First-principles data

Compound; Space group; System; Method; Result
In3Rh2Ti3; #189; neutral Rh antisite on the Ti site (RhTi), 24 atoms/cell; r2SCAN meta-GGA; "mean outward relaxation of the nearest neighbours around the defect -0.009 Å; maximum host-atom displacement 0.120 Å"
Ge6Ir7Sc4; #229; -; HSE06 hybrid DFT; DOS within ~0.4 eV of EF 0.313 states/eV per atom